- amorphous InGaZnO4, O atom (neighbours Ga at 1.86 Å (which has 4 O), Zn at 1.95 Å (4 O), In at 2.13 Å (6 O); 1.99 Å from the defect) at an O vacancy (charge +2; the missing O was bonded to 2 Ga and 1 Zn; nearest metals Ga at 2.1 Å, Zn at 2.2 Å, Ga at 2.6 Å, Zn at 3.0 Å and In at 3.2 Å): r2SCAN with a full core hole (remark: such values missed their lab check; a learned potential made the glass) O K-edge NEXAFS onset shift referenced to the same atom without the defect 0.48 eV, ΔE_centroid (O K-edge XAS, relative to the same atom without the defect) -0.06 eV